{"formula": "Co₂Al₃", "sg": "No. 164", "xc": "r2SCAN", "density of states within about 0.2 eV of the Fermi energy [states/eV per atom]": 0.758}
{"formula": "RuNiP", "sg": "No. 189", "xc": "OFR2", "density of states within about 0.2 eV of the Fermi energy [states/eV per atom]": 0.757}
{"formula": "LaIr₃B₂", "sg": "No. 191", "xc": "LDA (VWN)", "density of states within about 0.2 eV of the Fermi energy [states/eV per atom]": 0.386}
{"formula": "NbRuRhAl", "sg": "I-4m2", "case": "on the lattice of NbRuNiAl", "xc": "HSE06", "density of states within about 0.2 eV of the Fermi energy [states/eV per atom]": 0.236, "Fermi velocity averaged over the Fermi surface [10⁵ m/s]": 7.874}
{"formula": "Pb₃CGe₂", "sg": "No. 119", "xc": "HSE06", "density of states within about 0.2 eV of the Fermi energy [states/eV per atom]": 0.206, "Hill shear modulus [GPa]": 26.86, "VRH-averaged elastic modulus E [GPa]": 68.96, "elastic constant C11 [GPa]": 90.48, "elastic constant C12 [GPa]": 30.77, "elastic constant C13 [GPa]": 39.66}
{"formula": "Pd₅Pb", "sg": "No. 155", "xc": "HSE06", "density of states within about 0.2 eV of the Fermi energy [states/eV per atom]": 0.412, "Hill shear modulus [GPa]": 38.59, "VRH-averaged elastic modulus E [GPa]": 106.7, "elastic constant C11 [GPa]": 212.5, "elastic constant C12 [GPa]": 140.4, "elastic constant C13 [GPa]": 105.3}
{"formula": "Ti2IrSi3", "sg": "P4/mmm", "case": "on the lattice of Ru2IrSi3", "xc": "HSE06", "density of states within about 0.2 eV of the Fermi energy [states/eV per atom]": 0.666}
{"formula": "Y₂InAl", "sg": "No. 38", "xc": "LDA", "density of states within about 0.2 eV of the Fermi energy [states/eV per atom]": 0.931}
{"formula": "L12 Ni₃Mn", "sg": "No. 221", "xc": "MGGAC", "density of states within about 0.2 eV of the Fermi energy [states/eV per atom]": 0.426, "spin polarisation near the Fermi level [%]": -31.99, "maximum local spin moment [Bohr magnetons]": 3.683, "experiment": "ordered moment = 3.2 μB (for Mn, ordered alloy)"}
{"formula": "NbIr₂Cu", "sg": "No. 139", "xc": "PBEsol", "density of states within about 0.2 eV of the Fermi energy [states/eV per atom]": 0.589, "Fermi velocity averaged over the Fermi surface [10⁵ m/s]": 5.004, "Hill shear modulus [GPa]": 114.2, "VRH-averaged elastic modulus E [GPa]": 301.8, "elastic constant C11 [GPa]": 378.4, "elastic constant C12 [GPa]": 212.9}
{"formula": "NbAuLi", "sg": "No. 67", "xc": "PBEsol", "density of states within about 0.2 eV of the Fermi energy [states/eV per atom]": 0.455}
{"formula": "LaNiAl₂", "sg": "No. 63", "xc": "r2SCAN", "density of states within about 0.2 eV of the Fermi energy [states/eV per atom]": 0.534}